{"formula": "Ca4ZnIn", "sg": "C2/c", "xc": "r²SCAN", "unscreened Drude ħω_p [eV]": 2.22, "lowest principal unscreened plasma frequency [eV]": 1.34, "lowest plasmon energy [eV]": 10.27, "quasi-static Q_LSPR (−ε1/ε2) at 633 nm": 1.1, "absorptance averaged over the solar spectrum in the opaque limit [%]": 34, "daylight transmittance of a 10 nm film [%]": 45}